DD-PBE0 on HSE06 geometries run on 4H-SiC (space group P63mc), Ag on Si's site, 4H polytype, charge +1, spin 1, on the hexagonal site of Si, about C1 symmetry, nucleus: Si with 4 C at 1.86 to 1.89 Å, 1.86 Å from the atom with the most spin (remark: the isotropic part lacks core polarization) finished: A_iso(²⁹Si) = 10.1 MHz, silicon-29 dipolar hyperfine coupling constant (A∥ − A_iso)/2 = 0.10 MHz
r2SCAN on HSE06 geometries run on elemental silicon-I, Liᵢ-Zn(Si) associate, charge 0, spin 1/2, about C1 symmetry, nucleus: Si with 3 Si at 2.33 to 2.37 Å, 1 Zn at 2.50 Å and 1 Li at 2.68 Å, with the most spin (remark: probably depends on the cell's size; the isotropic part lacks core polarization) finished: A_iso(²⁹Si) = -63.3 MHz, silicon-29 dipolar hyperfine coupling constant (A∥ − A_iso)/2 = -19.7 MHz